{"formula": "gas-phase silylation Cu(P(CH3)3)(acac) + Si2H6 → Cu(P(CH3)3)(SiH3) + SiH3OC(CH3)(CHC(CH3)(O))", "case": "acac: acetylacetonate", "xc": "PBE0-D3(BJ)//ωB97X-D3(BJ)", "remark": "not checked against measurements", "enthalpy barrier at 298 K with respect to the free reactants on the singlet potential energy surface [kJ/mol]": 62.5}
{"formula": "ZrHfO4", "sg": "Pc", "case": "Al_Zr–W_Hf complex, polar orthorhombic phase, Hf and Zr in alternate (001) planes, charge -2, spin 3/2, about C1 symmetry, nucleus: O with 1 Hf at 2.10 Å, 1 W at 2.10 Å and 1 Zr at 2.11 Å, 2.1 Å from the atom with the most spin", "xc": "r2SCAN on HSE06 geometries", "remark": "in a test radical the isotropic part was over 25% off the all-electron value", "isotropic ¹⁷O hyperfine constant A_iso [MHz]": -1.71, "anisotropic part b of the ¹⁷O hyperfine interaction (A∥ = a_iso + 2b) [MHz]": 1.20}
{"formula": "monoclinic HfO2", "sg": "P21/c", "case": "Ca_Hf–F_i complex, overall spin moment 0 μB when the defect charge is -1, 1 μB when it is -2", "xc": "DFT (r2SCAN)", "remark": "the same atoms are lower as another defect; it has rearranged away from the named sites; one charge is never the lowest (negative U)", "ΔQ in the one-dimensional configuration coordinate diagram (-1/-2) [amu^½ Å]": 4.24, "ΔR_max between charge states -1 and -2 [Å]": 0.52}
{"formula": "tungstenite (WS2)", "sg": "P63/mmc", "case": "Au_W", "xc": "hybrid DFT (HSE06)", "Au–S nearest-neighbour bond length for charge +1 [Å]": 2.34, "magnitude of the Au displacement from its lattice site for defect charge +1 [Å]": 0.55}
{"formula": "NiCl2 on Ni/Si-terminated NiSi(111) in the presence of preadsorbed N(CH3)2 (3.5 × 10¹⁴ cm⁻²)", "case": "cell cross-section 1.16 nm^2", "xc": "rev-vdW-DF2", "remark": "this method missed its lab check on clean surfaces; the layer rearranges into a higher form than its reference, and a lower one may exist; it may split as it lands", "E_ad (negative = bound) [eV]": -3.37, "change in adsorption energy relative to the clean surface (positive = weaker binding) [eV]": 0.77}
{"formula": "HfSiO4", "sg": "I41/amd", "case": "Si on Hf's site next to Si on Hf's site, charge +3, spin 3/2, about C1 symmetry, nucleus: Si with 4 O at 1.60 to 1.70 Å, 1.7 Å from the atom with the most spin", "xc": "DD-PBE0 on HSE06 geometries", "Voronoi spin population of the atom [electrons]": -0.005}
{"formula": "chlorinated rutile TiO2(110), with 2.6 terminal Cl and 2.6 bridging Cl per nm²", "case": "O atom (bonded to H and C, and to Ti of the surface; donating an H bond to Cl) of intact adsorbed EtOH, coverage 0.87 × 10¹⁴ cm⁻²", "xc": "PBEsol ΔSCF on r2SCAN+rVV10 geometries", "remark": "its lab check passed, but had no case like this", "binding energy E_b of the oxygen 1s level with respect to the vacuum level of the surface without adsorbates (calibrated to one measured line) [eV]": 539.04, "oxygen 1s core-electron binding energy shift (ΔCEBE) from the same level in the substrate [eV]": 2.51}
{"formula": "zinc blende GaN with Li on 4.17% of the cation sites and Nb on 4.17% of the cation sites", "case": "stress-free, one quasi-random Ga44Li2Nb2N48 cell", "xc": "DFT (PBEsol)", "remark": "not checked against measurements", "unit-cell dimension a [Å]": 4.515}